DFT results

1. wurtzite Zn0.67Mg0.33O with hafnium substituted on 2.08% of cation sites and a compensating cation-vacancy concentration of 2.08% of cation sites, stress-free, one quasi-random Zn30Mg16HfO48 cell, single domain: hybrid DFT (HSE06) (remark: not checked against measurements) piezoelectric stress constant e33 1.60 C/m2, piezoelectric stress constant e31 -0.51 C/m2, piezoelectric stress constant e15 -0.37 C/m2, e31,f -1.50 C/m2
2. gaseous W(vinyl)Cl5, name: pentachloro(vinyl)tungsten: ωB97X-D3(BJ) stockholder (Hirshfeld) charge on W 0.57 e, vinyl ligand charge (Hirshfeld) -0.09 e, lowest Hirshfeld partial charge on any Cl atom -0.12 e, most positive chlorine Hirshfeld atomic charge -0.07 e
3. aqueous conversion of [Ti(OH)4(H2O)2] and C2H4O2 into [Ti(C2H3O2)(OH)3(H2O)] with elimination of 2 H2O, ligand, in any protonation state: acetate: r2SCAN-D4/SMD//B3LYP-D4 with 12 explicit outer waters (remark: not checked against measurements, and ωB97M-V/SMD's mean absolute error on binding constants is 1.8 log units) log10(Keq) at T = 25 °C 5.0
4. gaseous AsMe2(NCO): PBE0-D3(BJ) dipole moment 3.53 D, HOMO level -7.12 eV, theoretical HOMO–LUMO gap 6.52 eV, zero-point energy (ZPE) 229.5 kJ/mol, S° at T = 298 K 378 J/(mol K), harmonic IR peak position of the most intense band 2342 1/cm
5. gaseous CH2FBr, name: bromofluoromethane: binary-encounter-Bethe (BEB) theory on Hartree-Fock orbitals with an ωB97M-V threshold (remark: not checked against measurements) total electron ionization (EI) cross-section maximum 7.08 Å², electron energy E_max at peak ionization cross section 78 eV
6. pre-reaction complex of the gas-phase protolysis MoO2Cl2 + N2H4 → MoO2(NH2NH)Cl + HCl, singlet: r2SCAN-D4//ωB97X-D3(BJ) (remark: not checked against measurements) H(298 K) − ΣH(free reactants, 298 K) -87.6 kJ/mol
7. InH2 + Br channel of gas-phase InH2Br dissociation: CCSD(T)//ωB97X-D3(BJ) (remark: not checked against measurements) bond dissociation energy at 0 K 3.66 eV
8. monoclinic hafnium(IV) oxide, substitutional Ca on the Hf site (Ca_Hf), net spin 0 μB at charge 0 and 1 μB at charge -1, in a metastable form at charge -1: DFT (r2SCAN) (remark: one charge is never the lowest (negative U)) mass-weighted displacement ΔQ between charge states 0 and -1 7.68 amu^½ Å, maximum displacement of any atom between the q = 0 and q = -1 geometries 1.34 angstrom
9. bare RuAl(110), O atom (in C4O4W; bonded to C, and to Ru of the surface; O-C 1.22 Å, O-surface Ru 2.27 Å) of reacted W(CO)6 (split into C4O4W (on Al and Ru) and 2 × CO (on Ru)), coverage 1.00 per nm²: r2SCAN+rVV10 (remark: other products may be lower) height z (z = 0 at the top heavy atom of the adsorbate-free surface) 2.2 angstrom
10. zinc blende boron monophosphide, substitutional F on the P site (F_P), charge +1, 1 unpaired electron, F relaxed off the site, no free-carrier scattering, 1e20 defects/cm³: HSE06 (partly with r2SCAN force constants) + T-matrix and Boltzmann transport (remark: the same calculation in r2SCAN missed its lab check on dopants that give free carriers; leaves out scattering by the defect's spin or reorientation; from a small supercell, whose images affect the defect strongly) lattice thermal conductivity (LTC) at T = 200 K 208 W/mK, lattice thermal conductivity (LTC) at T = 400 K 107 W/mK, lattice thermal conductivity (LTC) at T = 600 K 80.4 W/mK
11. amorphous indium gallium zinc oxide with an atomic ratio of In:Ga:Zn = 1:3:2, O atom (bonded to 2 Ga and 1 Zn; 2.58 Å from the defect) at an O vacancy holding one H (charge -1; as H on metal; the missing O was bonded to 2 In, 1 Ga and 1 Zn; nearest metals Ga at 1.8 Å, In at 1.9 Å, Zn at 2.6 Å, In at 3.0 Å and Ga at 3.6 Å): DFT (r2SCAN) (remark: not checked against measurements; a learned potential made the glass; it may ionize in a larger cell; metals trap two of the electrons, and in HSE06 such forms are almost never as stable as charge +1; without the cell's charged background, about 0.2 eV higher per unit of positive charge; with the core hole its sign may differ) initial-state ΔBE(O 1s) vs. the O mean in the defect-free film -0.14 eV, initial-state O 1s core-level binding energy shift relative to the same atom in the defect-free structure 0.25 eV
12. bare TiN(100), reaction [C5H9O2]* + MoO2Cl2 → Cl* + [C5H9O2]MoO2Cl* at a full inhibitor layer of pivalic acid (bound by tBuCOOH → C5H9O2* + ½ H2; 3.9 per nm²), less one molecule per cell,, 1.78 nm² cell: optB88-vdW//r2SCAN+rVV10 (remark: not checked against measurements; a higher saddle may lie on the way; an unconfirmed saddle; other bonds change too) ΔE‡ relative to the separated reactants 1.39 eV
13. layered hexagonal Al0.67Sc0.33N (layers constrained to be planar) doped with 18.8% Ca on the cation sublattice and charge-compensated by 6.25% vacancies on the N sublattice, stress-free, one quasi-random Al23Sc16Ca9N45 cell: r2SCAN+rVV10 (remark: not checked against measurements) lattice parameter a 3.552 angstrom, lattice constant c 4.465 angstrom
14. C2H5 adsorbed on Si-terminated PtSi(011) (axes b < a < c): optB88-vdW//rev-vdW-DF2 (remark: the same calculation in rev-vdW-DF2 missed its lab check) formation energy w.r.t. CH4(g) + H2(g) 0.01 eV
15. Σ73 (830)[001] symmetric tilt grain boundary in fcc Al: DFT (r2SCAN) (remark: this method missed its lab check) GBE 0.685 J m⁻², excess volume divided by interface area, δV 0.47 angstrom
16. single interstitial Cu atom in a-SiOCN:H with 11% H, charge +2, Fermi level at mid-gap, mean over cells' lowest sites: HSE06 on r2SCAN geometries (remark: not checked against measurements; the glass is a bond-switching model) solution energy relative to an isolated Cu atom 1.19 eV